Calculations on an unsupported 1.76-nm-thick nanosheet with (11-20) faces, made of tantalum nitride (TaN) (P-6m2) (12 atomic layers, 300 K, current along [0001]) with DFT-r2SCAN (remark: not checked against measurements; magnetic here, unlike the bulk, perhaps spuriously) yield a ballistic conductance per unit width at E − EF = -0.2 eV of 5.81 G₀/nm, a ballistic conductance per unit width at E − EF = -0.1 eV of 5.94 G₀/nm, a ballistic conductance per unit width at E − EF = +0.1 eV of 6.19 G₀/nm and a ballistic conductance per unit width at E − EF = +0.2 eV of 5.22 G₀/nm.
With DFT-r2SCAN, we obtain for a free-standing 0.45 nm thick (110) film of Mo (Im-3m) (2 atomic layers, 300 K, current along [1-1-1]) (remark: not checked against measurements) a ballistic conductance per unit width at E − EF = -0.2 eV of 9.99 G₀/nm, a ballistic conductance per unit width at E − EF = -0.1 eV of 10.0 G₀/nm, a ballistic conductance per unit width at E − EF = +0.1 eV of 10.1 G₀/nm and a ballistic conductance per unit width at E − EF = +0.2 eV of 10.4 G₀/nm.
Calculations on an unsupported 3-nm-thick nanosheet with (100) faces, made of Ni-Al compound NiAl (Pm-3m) (21 atomic layers, both faces Al-terminated, 300 K, current along [011]) with PBEsol on rescaled r2SCAN geometries (remark: not checked against measurements) yield a ballistic conductance per unit width G/W of 39.1 G₀/nm, a ballistic conductance per unit cross-sectional area of 1.01 ×10¹⁵ S/m², a ballistic conductance per unit area normalised by its bulk value of 0.976 and a conductivity ratio σ/σ_bulk assuming equal, constant relaxation times of 0.966.
Calculations on a free-standing 0.68 nm thick (110) film of MoSi2 (I4/mmm) (3 atomic layers, with 5.6 O atoms/nm² adsorbed in an ordered layer on the top face, 300 K, current along [1-1-1]) with RPBE on rescaled r2SCAN geometries (remark: not checked against measurements) yield a ballistic conductance per unit width G/W of 3.43 G₀/nm, a ballistic conductance per unit cross-sectional area of 0.388 ×10¹⁵ S/m², a ballistic conductance per unit area normalised by its bulk value of 2.67, a conductivity ratio σ/σ_bulk assuming equal, constant relaxation times of 1.64 and a ballistic conductance relative to the clean film along the same crystal direction of 0.640.
With PBEsol on rescaled r2SCAN geometries, we obtain for an unsupported 1.04-nm-thick nanosheet with (100) faces, made of Ru-Al compound RuAl (Pm-3m) (7 atomic layers, both faces Al-terminated, with 5.6 F atoms/nm² adsorbed in an ordered layer on the top face, 300 K, current along [011]) (remark: not checked against measurements) a ballistic conductance per unit width at E − EF = -0.2 eV of 14.3 G₀/nm, a ballistic conductance per unit width at E − EF = -0.1 eV of 13.0 G₀/nm, a ballistic conductance per unit width at E − EF = +0.1 eV of 10.0 G₀/nm and a ballistic conductance per unit width at E − EF = +0.2 eV of 8.93 G₀/nm.
With DFT-r2SCAN, we obtain for an unsupported 1.04-nm-thick nanosheet with (100) faces, made of Rh-Al compound RhAl (Pm-3m) (7 atomic layers, both faces Al-terminated, 300 K, current along [010]) (remark: not checked against measurements; the relaxation wasn't fully converged; magnetic here, unlike the bulk, perhaps spuriously; functionals differ widely on its moments) a ballistic conductance per unit width G/W of 10.1 G₀/nm, a ballistic conductance per unit cross-sectional area of 0.748 ×10¹⁵ S/m², a ballistic conductance per unit area normalised by its bulk value of 1.59, a conductivity ratio σ/σ_bulk assuming equal, constant relaxation times of 1.20 and a majority-spin fraction of the ballistic conductance of 76 %.
Calculations on an unsupported 0.94-nm-thick nanosheet with (10-10) faces, made of Ru (P6_3/mmc) (8 atomic layers, both faces Ru-terminated and cut 0.78 Å above the next layer, 300 K, current along [0001]) with DFT-r2SCAN (remark: not checked against measurements; magnetic here, unlike the bulk, perhaps spuriously; functionals differ widely on its moments) yield a ballistic conductance per unit width at E − EF = -0.2 eV of 13.5 G₀/nm, a ballistic conductance per unit width at E − EF = -0.1 eV of 13.4 G₀/nm, a ballistic conductance per unit width at E − EF = +0.1 eV of 15.2 G₀/nm and a ballistic conductance per unit width at E − EF = +0.2 eV of 16.1 G₀/nm.
Calculations on an unsupported 1.33-nm-thick nanosheet with (111) faces, made of Ir (Fm-3m) (6 atomic layers, 300 K, current along [10-1]) with PBEsol on rescaled r2SCAN geometries (remark: not checked against measurements) yield a ballistic conductance per unit width G/W of 31.0 G₀/nm, a ballistic conductance per unit cross-sectional area of 1.81 ×10¹⁵ S/m², a ballistic conductance per unit area normalised by its bulk value of 0.885 and a conductivity ratio σ/σ_bulk assuming equal, constant relaxation times of 0.676.
With PBEsol on rescaled r2SCAN geometries, we obtain for an unsupported 0.64-nm-thick nanosheet with (001) faces, made of rhodium silicide (RhSi) (Pnma) (8 atomic layers, both faces Si-terminated and cut 0.93 Å above the next Rh layer, 300 K, current along [010]) (remark: not checked against measurements) a ballistic conductance per unit width G/W of 4.35 G₀/nm, a ballistic conductance per unit cross-sectional area of 0.530 ×10¹⁵ S/m², a ballistic conductance per unit area normalised by its bulk value of 1.39 and a conductivity ratio σ/σ_bulk assuming equal, constant relaxation times of 1.47.
Calculations on an unsupported 1.07-nm-thick nanosheet with (100) faces, made of Cu (Fm-3m) (6 atomic layers, with 7.8 F atoms/nm² adsorbed in an ordered layer on the top face, 300 K, current along [011]) with DFT-r2SCAN (remark: not checked against measurements) yield a ballistic conductance per unit width at E − EF = -0.2 eV of 10.1 G₀/nm, a ballistic conductance per unit width at E − EF = -0.1 eV of 8.43 G₀/nm, a ballistic conductance per unit width at E − EF = +0.1 eV of 9.42 G₀/nm and a ballistic conductance per unit width at E − EF = +0.2 eV of 12.5 G₀/nm.
Calculations on an unsupported 0.61-nm-thick nanosheet with (111) faces, made of cobalt silicide (CoSi2) (Fm-3m) (6 atomic layers, both faces Si-terminated and cut 0.77 Å above the next Co layer, with 8.2 F atoms/nm² adsorbed in an ordered layer on the top face, 300 K, current along [10-1]) with PBEsol on rescaled r2SCAN geometries (remark: not checked against measurements) yield a ballistic conductance per unit width G/W of 4.47 G₀/nm, a ballistic conductance per unit cross-sectional area of 0.564 ×10¹⁵ S/m², a ballistic conductance per unit area normalised by its bulk value of 0.702, a conductivity ratio σ/σ_bulk assuming equal, constant relaxation times of 0.630 and a ballistic conductance relative to the clean film along the same crystal direction of 0.536.
With DFT-r2SCAN, we obtain for a free-standing 2.3 nm thick (111) film of Al (Fm-3m) (10 atomic layers, 300 K, current along [1-21]) (remark: not checked against measurements) a ballistic conductance per unit width G/W of 36.1 G₀/nm, a ballistic conductance per unit cross-sectional area of 1.21 ×10¹⁵ S/m², a ballistic conductance per unit area normalised by its bulk value of 0.853 and a conductivity ratio σ/σ_bulk assuming equal, constant relaxation times of 0.709.
With RPBE on rescaled r2SCAN geometries, we obtain for an unsupported 0.64-nm-thick nanosheet with (110) faces, made of Ir-Al compound IrAl (Pm-3m) (3 atomic layers, with 7.9 Cl atoms/nm² adsorbed in an ordered layer on the top face, 300 K, current along [001]) (remark: not checked against measurements; the adsorbed atoms are so close that they probably repel and overlap) a ballistic conductance per unit width at E − EF = -0.2 eV of 7.30 G₀/nm, a ballistic conductance per unit width at E − EF = -0.1 eV of 7.67 G₀/nm, a ballistic conductance per unit width at E − EF = +0.1 eV of 6.38 G₀/nm and a ballistic conductance per unit width at E − EF = +0.2 eV of 6.14 G₀/nm.
Calculations on a free-standing 1.75 nm thick (0001) film of MoP (P-6m2) (11 atomic layers, both faces P-terminated, 300 K, current along [11-20]) with PBEsol on rescaled r2SCAN geometries (remark: not checked against measurements) yield a ballistic conductance per unit width G/W of 11.8 G₀/nm, a ballistic conductance per unit cross-sectional area of 0.527 ×10¹⁵ S/m², a ballistic conductance per unit area normalised by its bulk value of 0.840 and a conductivity ratio σ/σ_bulk assuming equal, constant relaxation times of 0.524.
Calculations on an unsupported 0.21-nm-thick nanosheet with (110) faces, made of ruthenium silicide (RuSi) (Pm-3m) (1 atomic layer, 300 K, current along [1-10]) with RPBE on rescaled r2SCAN geometries (remark: not checked against measurements) yield a ballistic conductance per unit width at E − EF = -0.2 eV of 4.18 G₀/nm, a ballistic conductance per unit width at E − EF = -0.1 eV of 4.03 G₀/nm, a ballistic conductance per unit width at E − EF = +0.1 eV of 3.90 G₀/nm and a ballistic conductance per unit width at E − EF = +0.2 eV of 3.81 G₀/nm.
With DFT-r2SCAN, we obtain for a free-standing 1.8 nm thick (110) film of TiN (Fm-3m) (12 atomic layers, 300 K, current along [1-10]) (remark: not checked against measurements; magnetic here, unlike the bulk, perhaps spuriously; functionals differ widely on its moments) a ballistic conductance per unit width G/W of 17.8 G₀/nm, a ballistic conductance per unit cross-sectional area of 0.769 ×10¹⁵ S/m², a ballistic conductance per unit area normalised by its bulk value of 0.612, a conductivity ratio σ/σ_bulk assuming equal, constant relaxation times of 0.384 and a fraction of the ballistic conductance carried by the more conductive spin channel of 50 %.